{"compound": "clean Cu(111) surface", "system": "reaction Ru(EtCp)2 → Ru(EtCp)* + EtCp* (Ru(EtCp)2 = bis(ethylcyclopentadienyl)ruthenium) at a full inhibitor layer of 1,3-diisopropylimidazol-2-ylidene (bound by IiPr → IiPr*; 1.3 per nm²), lateral cell area: 1.48 nm²", "method": "r2SCAN+rVV10", "remark": "not checked against measurements", "E_TS relative to the separated reactants [eV]": 2.06, "activation barrier from the adsorbed state [eV]": 2.86, "reaction energy from the separated reactants to the adsorbed products [eV]": 1.48}